Calculated properties

[r2SCAN on an unrelaxed geometry taken from a crystal] gaseous Fe(tmeda)(hfac)2, from the crystal with space group C2/c, 2 formula units per primitive cell: energy of the S = 0 state relative to the S = 2 state = 95 kJ/mol, energy of the S = 1 state relative to the S = 2 state = 98 kJ/mol